Computed values

amorphous-phase In2O3, O atom (of those within 4 Å) whose 1s level changes most at an O vacancy holding one H (charge +1) | HSE06 ΔSCF on r2SCAN geometries (remark: not checked against measurements; a learned potential made the glass; some sites include a lasting rearrangement of the glass) | scatter (1σ) of the core-level O 1s binding-energy shift (over 12 sites) 0.33 eV
amorphous 2:1:1 indium-gallium-zinc oxide, O atom (of those within 4 Å) whose 1s level changes most at an O vacancy (charge +2) | LAK ΔSCF on r2SCAN geometries (remark: not checked against measurements; a learned potential made the glass; some sites aren't minima in HSE06; some sites include a lasting rearrangement of the glass) | scatter (1σ) of the core-level O 1s binding-energy shift (over 26 sites) 0.40 eV
amorphous 1:3:2 indium-gallium-zinc oxide, O atom (of those within 4 Å) whose 1s level changes most at an O vacancy holding one H (charge +1) | LAK ΔSCF on r2SCAN geometries (remark: not checked against measurements; a learned potential made the glass) | scatter (1σ) of the core-level O 1s binding-energy shift (over 17 sites) 0.46 eV
amorphous 1:1:2 indium-gallium-zinc oxide, hydroxyl's O at interstitial H (charge -1; with two electrons trapped on metals) | r2SCAN ΔSCF (remark: a learned potential made the glass; some sites may ionize in a larger cell; some sites aren't minima in HSE06; most sites include a lasting rearrangement of the glass; most sites are probably less stable than at charge +1) | scatter (1σ) of the core-level O 1s binding-energy shift (over 21 sites) 0.41 eV
amorphous InGaZnO4 with a low mass density of 4.75 g cm⁻³, O atom (of those within 4 Å) whose 1s level changes most at an O vacancy (charge +2) | r2SCAN ΔSCF (remark: not checked against measurements; a learned potential made the glass; some sites aren't minima in HSE06; some sites include a lasting rearrangement of the glass) | scatter (1σ) of the core-level O 1s binding-energy shift (over 31 sites) 0.36 eV
amorphous 4:2:3 indium-gallium-zinc oxide, O atom (of those within 4 Å) whose 1s level changes most at an O vacancy holding one H (charge -1; with two electrons trapped on metals) | HSE06 ΔSCF on r2SCAN geometries (remark: not checked against measurements; a learned potential made the glass; most sites may ionize in a larger cell; some sites include a lasting rearrangement of the glass; most sites are probably less stable than at charge +1) | scatter (1σ) of the core-level O 1s binding-energy shift (over 15 sites) 0.57 eV
amorphous-phase Ga2O3, hydroxyl's O at an O vacancy holding two H (charge +2) | HSE06 ΔSCF on r2SCAN geometries (remark: a learned potential made the glass) | scatter (1σ) of the core-level O 1s binding-energy shift (over 4 sites) 0.24 eV
amorphous 1:2:1 indium-gallium-zinc oxide, hydroxyl's O at an O vacancy holding two H (charge +2) | LAK ΔSCF on r2SCAN geometries (remark: a learned potential made the glass; some sites include a lasting rearrangement of the glass) | scatter (1σ) of the core-level O 1s binding-energy shift (over 4 sites) 0.53 eV
amorphous 1:1:4 indium-gallium-zinc oxide, O atom (of those within 4 Å) whose 1s level changes most at interstitial H (charge -1) | r2SCAN ΔSCF (remark: not checked against measurements; a learned potential made the glass; some sites include a lasting rearrangement of the glass; most sites probably have a lower form) | scatter (1σ) of the core-level O 1s binding-energy shift (over 16 sites) 0.55 eV
Ga-Zn-O in the amorphous phase (Ga:Zn at. ratio 1:1), O atom (of those within 4 Å) whose 1s level changes most at interstitial H (charge -1) | LAK ΔSCF on r2SCAN geometries (remark: not checked against measurements; a learned potential made the glass; some sites include a lasting rearrangement of the glass; most sites probably have a lower form) | scatter (1σ) of the core-level O 1s binding-energy shift (over 8 sites) 0.38 eV
amorphous In-Zn oxide (In:Zn = 5:1), O atom (of those within 4 Å) whose 1s level changes most at interstitial H (charge -1) | HSE06 ΔSCF on r2SCAN geometries (remark: not checked against measurements; a learned potential made the glass; some sites include a lasting rearrangement of the glass; most sites probably have a lower form) | scatter (1σ) of the core-level O 1s binding-energy shift (over 8 sites) 0.29 eV
In-Zn-O in the amorphous phase (In:Zn at. ratio 1:2), O atom (of those within 4 Å) whose 1s level changes most at an O vacancy holding one H (charge +1) | HSE06 ΔSCF on r2SCAN geometries (remark: not checked against measurements; a learned potential made the glass; some sites include a lasting rearrangement of the glass) | scatter (1σ) of the core-level O 1s binding-energy shift (over 6 sites) 0.26 eV
In-Ga-O in the amorphous phase (In:Ga at. ratio 2:1), O atom (of those within 4 Å) whose 1s level changes most at an O vacancy holding one H (charge +1) | LAK ΔSCF on r2SCAN geometries (remark: not checked against measurements; a learned potential made the glass; some sites include a lasting rearrangement of the glass) | scatter (1σ) of the core-level O 1s binding-energy shift (over 5 sites) 0.42 eV
amorphous 10:1:1 indium-gallium-zinc oxide, O atom (of those within 4 Å) whose 1s level changes most at an O vacancy (charge +2) | LAK ΔSCF on r2SCAN geometries (remark: not checked against measurements; a learned potential made the glass; some sites aren't minima in HSE06; some sites include a lasting rearrangement of the glass) | scatter (1σ) of the core-level O 1s binding-energy shift (over 16 sites) 0.34 eV
amorphous 1:3:6 indium-gallium-zinc oxide, O atom (of those within 4 Å) whose 1s level changes most at an O vacancy (charge +2) | r2SCAN ΔSCF (remark: not checked against measurements; a learned potential made the glass; some sites aren't minima in HSE06; some sites include a lasting rearrangement of the glass) | scatter (1σ) of the core-level O 1s binding-energy shift (over 17 sites) 0.47 eV
amorphous In-Ga oxide (In:Ga = 1:1), hydroxyl's O at an O vacancy holding two H (charge +2) | LAK ΔSCF on r2SCAN geometries (remark: a learned potential made the glass; some sites aren't minima in HSE06) | scatter (1σ) of the core-level O 1s binding-energy shift (over 4 sites) 0.11 eV
amorphous 2:1:2 indium-gallium-zinc oxide, O atom (of those within 4 Å) whose 1s level changes most at an O vacancy holding one H (charge +1) | r2SCAN ΔSCF (remark: not checked against measurements; a learned potential made the glass; some sites include a lasting rearrangement of the glass) | scatter (1σ) of the core-level O 1s binding-energy shift (over 12 sites) 0.36 eV
Ga-Zn-O in the amorphous phase (Ga:Zn at. ratio 1:2), O atom (of those within 4 Å) whose 1s level changes most at interstitial H (charge -1) | LAK ΔSCF on r2SCAN geometries (remark: not checked against measurements; a learned potential made the glass; some sites include a lasting rearrangement of the glass; most sites probably have a lower form) | scatter (1σ) of the core-level O 1s binding-energy shift (over 8 sites) 0.27 eV
amorphous 3:1:2 indium-gallium-zinc oxide, O atom (of those within 4 Å) whose 1s level changes most at an O vacancy holding one H (charge -1; with two electrons trapped on metals) | r2SCAN ΔSCF (remark: not checked against measurements; a learned potential made the glass; most sites may ionize in a larger cell; some sites include a lasting rearrangement of the glass; most sites are probably less stable than at charge +1) | scatter (1σ) of the core-level O 1s binding-energy shift (over 10 sites) 0.46 eV
amorphous Ga-Zn oxide (Ga:Zn = 1:5), O atom (of those within 4 Å) whose 1s level changes most at an O vacancy holding one H (charge -1; with two electrons trapped on metals) | LAK ΔSCF on r2SCAN geometries (remark: not checked against measurements; a learned potential made the glass; some sites may ionize in a larger cell; most sites are probably less stable than at charge +1) | scatter (1σ) of the core-level O 1s binding-energy shift (over 6 sites) 0.40 eV
In-Zn-O in the amorphous phase (In:Zn at. ratio 1:3), O atom (of those within 4 Å) whose 1s level changes most at an O vacancy holding one H (charge -1; with two electrons trapped on metals) | r2SCAN ΔSCF (remark: not checked against measurements; a learned potential made the glass; most sites may ionize in a larger cell; some sites include a lasting rearrangement of the glass; most sites are probably less stable than at charge +1) | scatter (1σ) of the core-level O 1s binding-energy shift (over 9 sites) 0.69 eV
Ga-Zn-O in the amorphous phase (Ga:Zn at. ratio 2:1), O atom (of those within 4 Å) whose 1s level changes most at an O vacancy (charge +2) | r2SCAN ΔSCF (remark: not checked against measurements; a learned potential made the glass; some sites include a lasting rearrangement of the glass) | scatter (1σ) of the core-level O 1s binding-energy shift (over 6 sites) 0.37 eV
amorphous 3:1:1 indium-gallium-zinc oxide, O atom (of those within 4 Å) whose 1s level changes most at interstitial H (charge -1) | LAK ΔSCF on r2SCAN geometries (remark: not checked against measurements; a learned potential made the glass; most sites include a lasting rearrangement of the glass; most sites probably have a lower form) | scatter (1σ) of the core-level O 1s binding-energy shift (over 16 sites) 0.42 eV
In-Zn-O in the amorphous phase (In:Zn at. ratio 1:5), O atom (of those within 4 Å) whose 1s level changes most at an O vacancy (charge +2) | r2SCAN ΔSCF (remark: not checked against measurements; a learned potential made the glass; some sites include a lasting rearrangement of the glass) | scatter (1σ) of the core-level O 1s binding-energy shift (over 8 sites) 0.51 eV
In-Ga-O in the amorphous phase (In:Ga at. ratio 1:2), O atom (of those within 4 Å) whose 1s level changes most at an O vacancy holding one H (charge +1) | HSE06 ΔSCF on r2SCAN geometries (remark: not checked against measurements; a learned potential made the glass; some sites include a lasting rearrangement of the glass) | scatter (1σ) of the core-level O 1s binding-energy shift (over 6 sites) 0.37 eV
Ga-Zn-O in the amorphous phase (Ga:Zn at. ratio 5:1), O atom (of those within 4 Å) whose 1s level changes most at an O vacancy holding one H (charge -1; with two electrons trapped on metals) | LAK ΔSCF on r2SCAN geometries (remark: not checked against measurements; a learned potential made the glass; most sites are probably less stable than at charge +1) | scatter (1σ) of the core-level O 1s binding-energy shift (over 6 sites) 0.56 eV